DFT results

PBEsol on r²SCAN+rVV10 geometries run on zero-bias MIM junction of FE Hf0.5Zr0.5O2(001) (Pca2_1) with Ti(0001) on both sides, 8 cation planes thick, ordered alloy, hcp Ti strained to fit the film, abrupt single-domain model, polarization counted from cubic fluorite, polarized from bottom to top, with one O moved from the film's outermost layer into the electrode at the bottom interface, one per 79 Å², neutral cell (remark: the same calculation in r2SCAN+rVV10 missed its lab check; the film became distorted at an interface) finished: O transfer energy from the film into the electrode = 0.02 eV
PW6B95-D3(BJ)//ωB97X-D3(BJ) run on gas-phase oxidative addition RhCp + HBr → RhHCpBr (remark: the same calculation in ωB97M-V missed its lab check on transition metals' reaction enthalpies) finished: enthalpy of reaction at 298 K = -201.4 kJ/mol